Simulation summary

Crystal	Symmetry	Method	Remark	Relative total energy (Ibam phase taken as zero) [meV/atom]
CdI2-type SiS2	P-3m1	DFT (LDA)	doubtful: it includes the strain energy of another functional's geometry	-17.41
SiSe2	P-3m1	rev-vdW-DF2	-	49.14